Calculated properties

* NaFe(TeO3)2 (No. 14): hybrid DFT (HSE06) calculated minimum direct band gap 2.97 eV